First-principles data

Calculations on alpha-CdSO4 in Pmn21 with hybrid DFT (HSE06) yield a calculated Eg of 5.1 eV.
With r2SCAN+rVV10, we obtain for Cd(BH4)2 in I41/acd a calculated Eg of 4.6 eV.
With rev-vdW-DF2, we obtain for CCl4 in I-43m an E_form of -0.3 eV per atom.
Calculations on Li2NaSb in Imm2 with r2SCAN, of the electrons alone, at long wavelengths yield a refractive index (RI) of 2.833 and an optical anisotropy Δn of 0.017.
Calculations on HgRbGeF6 in I4/mmm with hybrid DFT (HSE06) yield a total magnetic moment per atom of 0.0 Bohr magnetons per atom.
Calculations on Ba3Pt2Bi2I in P63/mmc with r2SCAN+rVV10 yield a signed spin polarisation of the current (majority +, minority −) of 0.0 %, a vF (rms) of 4.94 10⁵ m/s, a lowest Drude plasma frequency in any crystal direction of 0.15 eV, a resistivity × mean free path (ρλ) of 49.8 10⁻¹⁶ Ω m², a resistivity–mean free path product along the most favorable axis of 33.5 10⁻¹⁶ Ω m² and a largest principal value of the plasma frequency tensor of 3.06 eV.
Calculations on SrTa2N4 in Cmcm with DFT (r2SCAN) yield an effective hole mass mh* along the direction of largest mass of 2.36 m0, a DOS effective mass md* for holes of 1.53 m0, a splitting between the top two valence bands at the VBM of 0.49 eV, a minimum energy spacing between the highest and second-highest valence bands near the band edge of 0.00 eV and a limited DOS effective mass of electrons of 0.56 m0.
Calculations on AuCN in P6mm with optB86b-vdW yield a cell volume per atom of 17 Å3/atom.
With PBEsol, Reuss's bound at 300 K, we obtain for GaLa3O in Pm-3m a PBEsol Reuss bulk modulus KR at 300 K of 72 GPa.
With r2SCAN+rVV10, we obtain for LiMn2O3(OH)3 in Cm a cell volume per atom of 8 Å3/atom.
With r2SCAN+rVV10, we obtain for SnZrSe4 in P2/m a cell volume per atom of 26 Å3/atom.
With DFT (r2SCAN), we obtain for AuSr2As in Fm-3m a static k value of 33.
Experimentally, LiBO2 (P21/c) has a density of 2.18 g/cm³. With DFT (r2SCAN), we obtain for LiBO2 in Pnma a D_calc of 2.16 g/cm3, an E_compound − E_competing phases of 22 meV atom⁻¹ and a cohesive energy of 5.90 eV per atom.
Calculations on LiTl2VO4 in Cmc21 with r2SCAN+rVV10 yield an E_form of -1.9 eV per atom.
With r2SCAN+rVV10, we obtain for WO2Br2 in Cc a D_calc of 5.63 g/cm3, an E_compound − E_competing phases of -28 meV atom⁻¹ and a cohesive energy of 4.97 eV per atom.
With DFT (r2SCAN), we obtain for CsRbSnO3 in C2/c an E_form of -1.7 eV per atom.